When a C atom (in C12H14Y; bonded to H, 2 C and Y; one of 8 alike) of the adsorbed product of the step O-H* + Y(MeCp)3 → O-Y(MeCp)2* + MeCpH on (101)-oriented α-cristobalite SiO₂ with a single-silanol surface concentration of 4.9 × 10¹⁴ cm⁻² (adsorbate coverage of 0.61 per nm²) is calculated with r²SCAN+rVV10 (remark: the product may have lower forms), the bond length C-H is 1.08 Å, the shortest bond length C-C is 1.41 Å, the longest bond length C-C is 1.42 Å, the bond length C-Y is 2.65 Å and the height above the adsorbate-free surface's top heavy atom is 2.4 Å.